compound & symmetry & system & functional & remark & result \\
\hline
Ba₃In₂O₆ & #139 & - & r2SCAN+rVV10 & - & heat of formation -2.48 eV/atom \\
NiTaO₄ & #109 & - & r2SCAN+U & - & heat of formation -2.21 eV/atom \\
Ba₂CaWO₆ & #87 & - & r2SCAN & - & κL along a at 300 K (BTE, r2SCAN) 1.45 W/mK; lattice contribution to the thermal conductivity along b at 300 K (Boltzmann transport, r2SCAN meta-GGA) 1.45 W/mK; phonon thermal conductivity along the c axis at 300 K from r2SCAN Boltzmann transport calculations 1.48 W/mK; phonon mean-free-path at a normalised accumulated thermal conductivity of 0.5 at 300 K (Peierls–Boltzmann equation, r²SCAN) 1.7 nm; r2SCAN-BTE orientationally averaged lattice thermal conductivity at 300 K in the isotopically pure limit 1.47 W/mK; relative weight of four-phonon processes in the scattering of heat-conducting phonons at 300 K (r2SCAN Boltzmann transport) 29.2 % \\
Ga₃SiCN₃(010) surface & #6 & - & r2SCAN & may be polar & surface energy γ 2.38 J/m2 \\
Y₂BiO₂ & #139 & wavelength: 633, thickness: 10 & PBEsol & - & difference in reflectivity between polarization directions at a wavelength of 633 nm 43 points; average C_abs/V of a small sphere in water (λ = 400–700 nm) 20.2 μm² per μm³; average C_abs/V of a small sphere in water (λ = 700–1350 nm) 7.7 μm² per μm³; mean interband contribution to Im ε between 800 and 2500 nm 2.6 \\
Sn₂SiSe₆ & #15 & - & HSE06 & - & computed bandgap energy 2.02 eV \\
CaPdBi₂ & #129 & - & r2SCAN+rVV10 & - & heat of formation -0.61 eV/atom \\
Ba₃Cu₄Sb₄ & #12 & - & linear response in r2SCAN & - & electron-phonon mass enhancement parameter λ at the r2SCAN level 0.29 \\
CdBe₄Te₅ & #119 & - & DD-r2SCANH with spin-orbit coupling & - & computed bandgap energy 2.55 eV \\
Ba3Ir2O9 & R-3c & - & r2SCAN & - & K0 79 GPa \\
Bi₂Sb₂Te₃Se₃ & #160 & - & r2SCAN+rVV10 & - & magnetic moment per atom 0.00 Bohr magnetons per atom \\
HfNbP & #62 & - & r2SCAN & - & shear modulus G 108 GPa; Young's modulus 272 GPa \\
Fe₈O₉ & #2 & - & Boltzmann equation in r2SCAN+U & without scattering by spins & lattice thermal conductivity anisotropy κ_max/κ_min at 300 K (r2SCAN+U, BTE) 1.17; lattice thermal conductivity along the least conductive direction at 300 K (BTE, r2SCAN+U) 3.77 W/mK; mean phonon thermal conductivity κph at 300 K calculated using r2SCAN with a Hubbard U correction 4.10 W/mK \\
Ca₄YO(BO₃)₃ & #8 & - & HSE06 & - & largest eigenvalue of the κl tensor at 300 K (HSE06 + BTE) 2.13 W/mK \\
Hf2Ta2C3 & C2/m & - & the bands' velocities (r2SCAN, with PBEsol's spin-orbit correction) & - & ωp (r2SCAN + SOC correction, if any) 3.81 eV \\
YMg₉Ag₃ & #12 & - & r2SCAN & - & intrinsic resistivity at 300 K 16.4 μΩ·cm \\